DFT results

At the evGW0@r2SCAN level, triclinic Ge2 O5 Sr1 (P-1) shows a calculated energy band gap of 5.1 eV. At the DFT-r2SCAN level, a Sr substitutional on Na in orthorhombic B1 K1 Na2 O3 (Pmmn) (site fraction 1/8) (remark: doubtful) shows a net spin magnetic moment per cell of 0.088 Bohr magnetons and a largest on-site spin moment of 0.002 Bohr magnetons.